{"compound": "Mn13Fe3", "space_group": "Amm2", "system": "+2.4% biaxial strain in the (100) plane", "method": "GGA-PBEsol", "remark": "doubtful", "lattice parameter a [angstrom]": 6.829, "unit cell dimension b [angstrom]": 7.035, "cell parameter along the c axis [angstrom]": 7.175, "mass density [g/cm^3]": 8.495, "average nearest-neighbor distance [angstrom]": 2.439, "minimum distance from Mn to its nearest neighbors [angstrom]": 2.432}
{"compound": "Sn₃PtS₇Te", "space_group": "R3m", "system": "+1% [0001] uniaxial strain", "method": "vdW-DF-C09", "computed VBM–CBM gap [eV]": 0.45}